Calculated properties

AlGa₂PO₇ [No. 8] | DFT (LDA) (remark: doubtful) | hole mass (harmonic mean over directions) 2.457 m_e
Pb₃HgSTe₃ [No. 6] | DFT (LDA) | hole mass (harmonic mean over directions) 0.341 m_e | highest zone-centre vibration of the computed cell 216.5 cm⁻¹
ordered Ba₂Al₀.₅Ga₁.₅O₅ [No. 42] | DFT (r2SCAN) (remark: doubtful) | hole mass (harmonic mean over directions) 2.155 m_e
ordered CuBr₀.₅I₀.₅ [No. 101] | DFT (LDA) | hole mass (harmonic mean over directions) 0.583 m_e
NaScAg₂Cl₆ [No. 146] | DFT (PBEsol) | hole mass (harmonic mean over directions) 2.129 m_e | shear modulus (Hill average) 8.17 GPa | Young's modulus (Hill average) 22.69 GPa | elastic constant C11 47.49 GPa | elastic constant C12 31.08 GPa
PdPtAgS₃ [No. 12] | LMBJ | hole mass (harmonic mean over directions) 1.039 m_e
ordered Ga₀.₃₇₅Al₀.₆₂₅As₀.₅P₀.₅ [No. 160] | DFT (r2SCAN) | hole mass (harmonic mean over directions) 0.284 m_e
Ba₂Nb₂O₇ [No. 12] | DFT (LDA) | hole mass (harmonic mean over directions) 2.440 m_e
BiTeS₂ [No. 5] | DFT (LDA) (remark: doubtful: the gap is so narrow that the bands may be inverted) | hole mass (harmonic mean over directions) 0.483 m_e
La2SeF2Cl2 [R-3m] | optB88-vdW | hole mass (harmonic mean over directions) 0.984 m_e
KMgN₃O₆ [No. 146] | TASK (remark: doubtful) | hole mass (harmonic mean over directions) 3.593 m_e
Sc₄YAlN₆ [No. 38] | TM (remark: doubtful: the gap is so narrow that the bands may be inverted) | hole mass (harmonic mean over directions) 0.448 m_e
Cs₂CaZn₂Se₃S [No. 8] | PBEsol+D3(BJ) (remark: doubtful) | hole mass (harmonic mean over directions) 0.633 m_e
Cd₃Al₃Bi₃SeS₂ [No. 8] | hybrid DFT (HSE06) (remark: doubtful: the gap is so narrow that the bands may be inverted) | hole mass (harmonic mean over directions) 0.078 m_e
ordered Ba₀.₅Sr₀.₅CuSF [No. 99] | optB86b-vdW | hole mass (harmonic mean over directions) 0.941 m_e
LaSi₂NbO₈ [No. 119] | DFT (r2SCAN) (remark: doubtful) | hole mass (harmonic mean over directions) 1.282 m_e
Li₄AgBr₅ [No. 160] | vdW-DF-cx | hole mass (harmonic mean over directions) 1.202 m_e
ordered Cs₁.₅Rb₀.₅CuP [No. 6] | DFT (r2SCAN) | hole mass (harmonic mean over directions) 1.030 m_e | highest zone-centre vibration of the computed cell 340.3 cm⁻¹
CuNO3 [R-3c] | DFT (PBEsol) | hole mass (harmonic mean over directions) 1.984 m_e | shear modulus (Hill average) 19.18 GPa | Young's modulus (Hill average) 53.31 GPa | elastic constant C11 132.3 GPa | elastic constant C12 87.73 GPa
SrCd4Se2S3 [Immm] | DFT (r2SCAN) | hole mass (harmonic mean over directions) 0.491 m_e
Ge2Nb2O7 [C2/m] | DFT (r2SCAN) | hole mass (harmonic mean over directions) 1.192 m_e
CsMg₂Cl₅ [No. 5] | DFT (PBEsol) (remark: doubtful) | hole mass (harmonic mean over directions) 4.142 m_e
BaAl2Se4 [Ama2] | DFT (LDA) | hole mass (harmonic mean over directions) 0.583 m_e
B2Se2ClF [Amm2] | rVV10 | hole mass (harmonic mean over directions) 0.776 m_e | highest zone-centre vibration of the computed cell 1270 cm⁻¹ | energy of mixing from BSeF and BSeCl in the Amm2 structure 1.529 meV/atom